Calculated properties

At the DFT-r2SCAN level, Y6GeSe2S3 (space group C2/m, #12) shows an elastic constant (C46) of 24.7 GPa.
According to DFT-r2SCAN, Fr2CuH3 (space group C2/c, #15) has a calculated least direct gap of 1.68 eV, a calculated band gap with spin-orbit coupling of 1.42 eV and a calculated least direct gap with spin-orbit coupling of 1.65 eV.